First-principles data

Formula; Symmetry; Method; Remark; Result
hollandite Ir4KO8; I4/m; GGA-PBEsol; -; formation energy -0.9 eV per atom
CdZrO3; R3c; r²SCAN; -; formation energy -2.7 eV per atom
TlAg3O3; P2/c; r²SCAN; -; calculated band gap 0.0 eV
Cu2B3S2; I4/m; GGA-PBE; -; formation energy -0.1 eV per atom
orthorhombic BaIN2V; C222_1; r2SCAN+rVV10; -; "density 5.08 g/cm³; cohesive energy 5.01 eV/atom"
α-triberyllium dinitride; -; diffusion Monte Carlo on cohesion (with LDA's fixed nodes, against r2SCAN+rVV10); -; correction by diffusion Monte Carlo to the cohesive energy -0.35 eV per atom
triclinic CaDyO6V2; P-1; r2SCAN+U; "4f moments left out; the magnetic order is undecided"; "largest atomic moment 1.40 μB; magnetisation 0.00 T; lead of parallel spins over the best other order -1 meV per magnetic atom"
orthorhombic ClMnS; Pmmn; GGA-PBE; -; "density 2.83 g/cm³; energy above competing phases 63 meV/atom; cohesive energy 3.58 eV/atom; states at Fermi level 0.17 per eV per atom"